DFT results

| Compound | Space group | Method | Lattice constant a [Å] | Theoretical density [g/cm3] | Mean NN distance [Å] | Smallest first-neighbour distance of tellurium [Å] | Distance from Te to its farthest first-shell neighbor [Å] | experiment |
|---|---|---|---|---|---|---|---|---|
| ZnTe | F-43m | PBEsol | 6.069 | 5.736 | 2.628 | 2.628 | 2.628 | a = 6.1 Å (cubic), density 5.67 g/cm³ (cubic, single crystal) |